Q: What does DFT-r2SCAN give for HfTi3N4 in Cmmm?
A: The longest distance from Ti to its first shell of neighbours is 2.160 Å.

Task: estimate the DFT-PBEsol result for TiSi in Cmmm (-4.5% biaxial strain in the (001) plane).
Answer: longest distance from Ti to its first shell of neighbours 2.783 Å and strain normal to the (001) plane 4.063 %

Task: estimate the DFT-PBEsol result for MgHfTiO5 in Amm2 (-1% biaxial strain in the (100) plane).
Answer: longest distance from Ti to its first shell of neighbours 2.153 Å and strain normal to the (100) plane 0.738 %

Q: What does DFT-PBEsol give for ordered SrHf0.5Ti0.5O3 in #25 (uniaxial strain ε = +1.5% along [100])?
A: The longest distance from Ti to its first shell of neighbours is 2.207 Å and the mean transverse strain is -0.340 %.

Q: What does DFT-PBE give for HfZrTiN3 in Imm2 (+1.6% biaxial strain in the (001) plane)?
A: The longest distance from Ti to its first shell of neighbours is 2.276 Å and the strain normal to the (001) plane is -1.065 %.

Task: estimate the DFT-PBEsol result for ordered Hf0.5Ti0.5O2 in #12 (biaxial ε∥ = +3%, (001) plane).
Answer: longest distance from Ti to its first shell of neighbours 2.060 Å and strain normal to the (001) plane -1.644 %

Task: estimate the DFT-PBE result for C54 TiSi2 in Fddd (-1.2% biaxial strain in the (001) plane).
Answer: longest distance from Ti to its first shell of neighbours 2.755 Å and strain normal to the (001) plane 0.337 %

Q: What does DFT-PBE give for ordered Hf0.25Ti0.75O2 in #12 (biaxial ε∥ = +2.4%, (001) plane)?
A: The longest distance from Ti to its first shell of neighbours is 2.046 Å and the strain normal to the (001) plane is -2.845 %.

Task: estimate the DFT-PBEsol result for TiSiO4 in #65 (biaxial ε∥ = -1.5%, (010) plane).
Answer: longest distance from Ti to its first shell of neighbours 1.995 Å and strain normal to the (010) plane 0.304 %

Q: What does DFT-PBEsol give for TiNbO4 in #65 (biaxial ε∥ = -3%, (100) plane)?
A: The longest distance from Ti to its first shell of neighbours is 1.962 Å and the strain normal to the (100) plane is 1.115 %.

Task: estimate the DFT-PBEsol result for Ti2Hf3Nb2C7 in #44.
Answer: longest distance from Ti to its first shell of neighbours 2.241 Å

Task: estimate the DFT-PBE result for MgZr2TiBi2 in Immm (-1% biaxial strain in the (001) plane).
Answer: longest distance from Ti to its first shell of neighbours 3.164 Å and strain normal to the (001) plane 0.678 %